According to r²SCAN, the recoil ejection of SiBr from the surface of surface obtained by adding 1.7 HBr units per nm² to clean Si(100) with p(2×2) dimer buckling (kick along the outward normal to the group SiBr as a whole, which has 3 Si-Si bonds to the surface and whose Si lies 2.08 Å below the highest atom, 1.18 nm² cell at 0 K) (remark: Bader's method divides the host's own bonds unreliably) has a pre-recoil Bader charge QB of the Si that receives the kick of 0.51 e and a mean Bader charge on the bonded Si neighbors before the kick of 0.25 e.